Formula; Space group; System; Functional; Remark; Result
ordered In0.2Ga0.8Sb; Cm; Zn_{Ga} center (site 1 of 4), 25% Zn substitution; DFT (PBEsol); -; theoretical highest occupied to lowest unoccupied eigenvalue gap 0.000 eV
Al2GaSb3; P3m1; V_{Sb} (q = 0) center (next to 1 Al and 3 Ga), 24-site supercell; HSE06+D3(BJ); doubtful: the step to a band edge, which was taken from another method's bands, may not hold here; theoretical highest occupied to lowest unoccupied eigenvalue gap 0.000 eV
Ge3Si3N8; R3; In substituting for Ge, 1 in 6; HSE06+D3(BJ); -; theoretical highest occupied to lowest unoccupied eigenvalue gap 0.334 eV
2H-CGe; -; Co_{Ge} center, on 1 of 24 sublattice sites; PBEsol0; -; "theoretical highest occupied to lowest unoccupied eigenvalue gap 1.483 eV; net μ_spin per cell 1 μ_B; largest local magnetic moment (spin contribution) 1.208 μ_B"
Mo3Se3Te5W; P3m1; Mo_{Se} (q = 0) center (site 2 of 3), 36-site supercell; DFT (PBE); doubtful: the moment doesn't fit the electron count, so bands are partly filled on this k-mesh; theoretical highest occupied to lowest unoccupied eigenvalue gap 0.000 eV
Si5Ge4Sn; Imm2; -; DFT (PBEsol); -; theoretical highest occupied to lowest unoccupied eigenvalue gap 0.000 eV
ordered GaTe0.25Se0.75; P3m1; Cl_{Se} center (site 2 of 3), on 1 of 12 sublattice sites; RPBE+D3; -; theoretical highest occupied to lowest unoccupied eigenvalue gap 0.000 eV
HfZrS2Se2; P3m1; N substituting for S (next to 3 Zr), 1 in 8; DFT-LDA; -; theoretical highest occupied to lowest unoccupied eigenvalue gap 0.000 eV
gamma-InSe; R3m; Si_{In} center (site 1 of 2), on 1 of 14 sublattice sites; vdW-DF2; -; theoretical highest occupied to lowest unoccupied eigenvalue gap 0.000 eV
cubic HgTe; F-43m; Bi_{Te} center, 25% Bi substitution; AM05; -; theoretical highest occupied to lowest unoccupied eigenvalue gap 0.000 eV
Sn4Ge2Se3Te3; Pm; Au substituting for Ge (next to 1 Se and 5 Te), 1 in 4; DFT (PBE); -; theoretical highest occupied to lowest unoccupied eigenvalue gap 0.000 eV
ordered Ge0.75Si0.25; Cm; V_{Ge} (q = 0) center (site 6 of 9), 36-site supercell; DFT-LDA; -; theoretical highest occupied to lowest unoccupied eigenvalue gap 0.000 eV
ordered Sn0.3Ge0.4Si0.3; P1; Sn_{Ge} (q = 0) center (next to 2 Ge, 1 Si and 1 Sn), 30-site supercell; DFT (PBEsol); -; theoretical highest occupied to lowest unoccupied eigenvalue gap 0.095 eV
AlAsGaSb; Pm; Ge_{Ga} center (site 2 of 2), 25% Ge substitution; r2SCAN+D3(BJ); -; theoretical highest occupied to lowest unoccupied eigenvalue gap 0.000 eV
CuAu-ordered In0.5Ga0.5Sb; P-4m2; Cd_{Ga} center, on 1 of 8 sublattice sites; DFT (PBEsol); -; theoretical highest occupied to lowest unoccupied eigenvalue gap 0.000 eV
Cd8S4Se3Te; Pm; Cl substituting for Se (site 1 of 3), 1 in 6; DFT (PBE); -; theoretical highest occupied to lowest unoccupied eigenvalue gap 0.000 eV